Computed values

[HSE06-D3(BJ)//r²SCAN+rVV10] non-crystalline Si3N4 with 4.3 surface NH2 and 4.3 surface NH per square nanometer, reaction N-H* + Ru(acac)3 → N-Ru(acac)2* + Hacac (Ru(acac)3 = tris(acetylacetonato)ruthenium) at a full inhibitor layer of acetic acid (bound by AcOH + NH2* → C2H3O2* + NH3; 4.3 per nm²), cell footprint 1.16 nm² (remark: not checked against measurements; crowded by its periodic images; from a constrained structure, not a true saddle; its edge-sharing tetrahedra may be unusually reactive; one patch of a glass that a learned potential made; the slab has a lower form): activation barrier (from the adsorbed state) = 4.28 eV
[PBE0-D3(BJ)] gaseous ZrEt(OMe)3: dipole moment = 1.82 D, HOMO energy = -6.39 eV, computed HOMO-LUMO gap = 6.05 eV, zero-point energy = 491.8 kJ/mol, standard entropy at 298 K = 543 J/(mol K), harmonic wavenumber of the strongest infrared band = 1208 cm-1
[ωB97M-V//ωB97X-D3(BJ)] gaseous HfCpMe3, name: (cyclopentadienyl)trimethylhafnium (remark: not checked against measurements; the ion is at best metastable): adiabatic electron affinity = -0.30 eV, anion vertical detachment energy = 0.32 eV
[RPBE] the coincidence interface of Al3Sc(111) with Ta-terminated WC-type TaN(0001), matched at 1:4 surface cells, rotated by 0°, TaN strained by -1.6% and -1.6% (remark: the same calculation in r2SCAN missed its lab check; an idealized interface): work of adhesion = 3.76 J/m²
[PBE0-D3(BJ)/SMD//B3LYP-D4] the aqueous cleavage of the Si-Si bond of Si(OSiH3)3-SiH3 (a cluster model of silicon under its native oxide) by F⁻, 3 further explicit waters, etchant at 1 mol/L, associative path (remark: this method missed its lab check; the change with temperature is unreliable): log10 of the Eyring rate per bond in s⁻¹ (80 °C, 1 mol/L of etchant) = 0.6
[LAK on r²SCAN geometries] amorphous InGaZnO4 quenched at 270 K/ps, In atom (bonded to 6 O; to 5 O without the defect; 2.91 Å from the defect) at interstitial H (charge -1; as a hydroxyl; nearest metals Zn at 2.1 Å, Ga at 2.3 Å, Ga at 2.5 Å, In at 2.9 Å and In at 3.2 Å) (remark: such values missed their lab check, which had only other elements; a learned potential made the glass; metals trap two of the electrons, and in HSE06 such forms are almost never as stable as charge +1; includes a lasting rearrangement of the glass): quadrupole coupling C_Q of ¹¹⁵In = 147 MHz
[RPBE + Boltzmann transport] Cu2As (space group P4/nmm, no. 129) (remark: the same calculation in r2SCAN missed its lab check): phonon-limited resistivity at 373 K (along a) = 20.4 μΩ cm, phonon-limited resistivity at 373 K (along c) = 25.5 μΩ cm, phonon-limited resistivity at 373 K (averaged over directions) = 21.8 μΩ cm
[r²SCAN+rVV10] amorphous-phase SiO2, reaction Si-O + H2S → Si-SH + H-O of one molecule with one Si-O bond, at one 1.64 Å bond picked for a low product, with the attacked Si bonded to 4 O, and the leaving O to 2 Si at an angle of 128° to the bond, with the molecule beside it, before it reacts (remark: a learned potential made the glass): Bader charge of the attacked Si = 3.25 e, Bader charge of the leaving O = -1.63 e, Bader charge of the molecule's S = 0.06 e, Bader charge of the transferred H = -0.01 e
[r²SCAN+rVV10] P21/c monoclinic phase of HfO2 with Mg dopants at 6.25% of cation sites and charge-neutralizing O vacancies at 3.12% of sites, fully relaxed, single Hf30Mg2O62 SQS: monoclinic angle = 99.3 degrees, volume per cation site = 34.16 Å³
[a mean-field microkinetic model on r²SCAN+rVV10//rev-vdW-DF2 (worse than guessing on published processes)] thermal ALD cycle RuF5 / purge / Si2H6 / purge for Ru on Ru(0001), doses: 10 Pa for 2 s then 100 Pa for 10 s, with 5 s purges (remark: this model missed its lab check; some by-products' volatility is assumed): lowest temperature of the ALD window (scanned from 50 to 400 °C) = 125 °C, highest temperature of the ALD window (scanned from 50 to 400 °C) = 400 °C
[ωB97M-V//ωB97X-D3(BJ)] gas-phase dissociation Nb(NtBu)Br2 → NbBr2 + NtBu (remark: not checked against measurements): bond dissociation energy at 0 K = 5.30 eV
[PBEsol on HSE06 geometries] monoclinic HfO2 (space group P21/c), Ni on Hf's site, charge +2, spin 1, about C1 symmetry, nucleus: Hf with 7 O at 2.01 to 2.28 Å, 4.04 Å from the atom with the most spin (remark: a lower, rearranged state exists): net spin on the atom (in its Voronoi cell) = -0.009 electrons
[r²SCAN+rVV10] SiMeCl3 adsorbed on bare NiSi(010), in the setting Pnma, whose b is the shortest axis, coverage 0.89 × 10¹⁴ cm⁻², molecular state (remark: the thin slab distorts; the surface is metastable, as it has a lower form; at best metastable, as a reacted form is lower in r2SCAN+rVV10): shortest bond from adsorbate Si to surface Si = 2.39 Å, shortest bond from adsorbate Cl to surface Si = 2.35 Å, shortest bond from adsorbate Cl to surface Ni = 2.34 Å, largest change in Si-Cl bond length on adsorption = 0.367 Å, largest change in Si-C bond length on adsorption = 0.024 Å, largest change in C-H bond length on adsorption = -0.002 Å
[transition-state theory on PBEsol with r²SCAN+rVV10's prefactor] a single Mo adatom on Ta(110) (remark: the same calculation in r2SCAN+rVV10 missed its lab check on barriers): rate per path of hopping in the easiest direction (25 °C) = 97 s⁻¹, rate per path of hopping in the easiest direction (100 °C) = 12000 s⁻¹, rate per path of hopping in the easiest direction (250 °C) = 3.1e+06 s⁻¹, rate per path of hopping in the easiest direction (400 °C) = 6.6e+07 s⁻¹
[r²SCAN+rVV10] hexafluoroacetylacetone (enol) adsorbed on hydroxylated anatase TiO2(001), with 4.7 terminal OH per nm², coverage 0.78 × 10¹⁴ cm⁻², molecular state (remark: the real surface's reconstruction is left out): deformation energy of the surface = 0.06 eV, deformation energy of the adsorbate = 0.05 eV, interaction energy of the deformed adsorbate and surface = -1.01 eV, nonlocal dispersion term of the adsorption energy = -0.47 eV
[rev-vdW-DF2] reaction Mo((CH3)3CN)2(N(CH3)2)2* → Mo((CH3)3CN)2(N(CH3)2)* + N(CH3)2* on Mo(110) precovered with 3.4 N(CH3)2 per nm², 1.75 nm² of surface per periodic cell: Mo-N distance in the transition state (breaking bond) = 2.48 Å, magnitude of the transition state's imaginary frequency (rigid slab) = 153 cm-1, net Bader charge on the adsorbate in the transition state = -1.26 e, zero-point correction to the forward barrier = 0.06 eV
[HSE] AlSb (space group F-43m, no. 216), Ru_Al defect (remark: a charge may not be stable): zero phonon line (hole capture at charge -1) = 1.08 eV, relaxation energy (hole capture at charge -1) = 0.18 eV, mean phonon energy (hole capture at charge -1) = 27 meV, lower bound on the Huang Rhys factor (hole capture at charge -1) = 6.6, classical barrier to nonradiative capture (hole capture at charge -1) = 1.16 eV, emission peak if radiative (hole capture at charge -1) = 0.90 eV
[DD-PBE0 on HSE06 geometries] β-Ga2O3 (space group C2/m), C on O's site next to F on O's site, charge 0, spin 1/2, on the O site with 3 Ga at a mean 1.91 Å and the O site with 3 Ga at a mean 1.87 Å, about C1 symmetry, nucleus: Ga with 1 C at 1.87 Å and 3 O at 1.87 to 1.90 Å, 1.87 Å from the atom with the most spin (remark: this charge is never the stable one; the isotropic part lacks core polarization): isotropic ⁶⁹Ga hyperfine coupling a = -186 MHz, axial ⁶⁹Ga hyperfine coupling b (A∥ = a + 2b) = 6.71 MHz
[HSE] sapphire (Al2O3), Si_Al defect, charge 0, spin 1/2, about C3 symmetry, nucleus: O with 1 Si at 1.73 Å and 3 Al at 1.88 to 2.10 Å, 1.73 Å from the atom with the most spin, mean of 3 alike (remark: this charge is never the stable one): principal ¹⁷O hyperfine value (smallest in size) = -86.2 MHz, principal ¹⁷O hyperfine value (middle in size) = -86.6 MHz, principal ¹⁷O hyperfine value (largest in size) = -109 MHz, core-polarization part of the isotropic ¹⁷O hyperfine coupling = 4.13 MHz
[PBEsol ΔSCF on r²SCAN+rVV10 geometries] Si(100)-(2×1), with one H on each dimer atom, O atom (in ClOS; bonded to S, and to Si of the surface) of reacted SOCl2 (split into ClOS (on Si) and Cl (on Si)), coverage 0.85 per nm² (remark: its lab check passed, but had no case like this; other products may be lower): core-level O 1s binding energy (from the vacuum level of the adsorbate-free surface, calibrated to one measured line) = 536.99 eV
[harmonic transition-state theory on r²SCAN+rVV10//rev-vdW-DF2] splitting of CCHCCHCO* into co-products CHCCHC* and CO* on the (0001) face of cobalt (remark: the same calculation in rev-vdW-DF2 missed its lab check on barriers): log10 of the backward rate constant in s⁻¹ (300 °C, per site at unit coverages) = 1.1
[r²SCAN] ZrHfO4 (space group Pc, no. 7), Si_Hf-H_i complex, ferroelectric orthorhombic phase with alternating (001) planes of Hf and Zr, q = -1 (remark: such values missed their lab check, which had only other elements): initial-state Zr 3d binding-energy shift from the perfect crystal (one atom 3.4 Å from the defect's centre) = -0.28 eV, initial-state Zr 3d binding-energy shift from the perfect crystal (one atom 3.5 Å from the defect's centre) = -0.26 eV, initial-state Hf 4f binding-energy shift from the perfect crystal (one atom 3.6 Å from the defect's centre) = -0.42 eV, initial-state Zr 3d binding-energy shift from the perfect crystal (one atom 3.8 Å from the defect's centre) = 0.07 eV, initial-state Hf 4f binding-energy shift from the perfect crystal (one atom 3.8 Å from the defect's centre) = 0.01 eV
[r²SCAN with semicore states] amorphous In-Ga-Zn-O (In:Ga:Zn = 1:2:1), O atom (bonded to 2 In and 1 Ga at 1.81 to 2.11 Å), quenched structure 4, no defects (remark: such values missed their lab check; a learned potential made the glass): quadrupole coupling C_Q of ¹⁷O = 4.53 MHz
[HSE06 on r²SCAN geometries] amorphous In-Zn oxide (In:Zn = 1:1), In atom (bonded to 5 O; to 6 O without the defect; 2.31 Å from the defect) at an O vacancy (charge 0; the missing O was bonded to 1 In and 3 Zn; nearest metals Zn at 1.4 Å, Zn at 1.8 Å, Zn at 1.9 Å, In at 2.3 Å and Zn at 3.0 Å) (remark: such values missed their lab check, which had only other elements; a learned potential made the glass; the sign means little, as η is near 1): quadrupole coupling C_Q of ¹¹⁵In = 173 MHz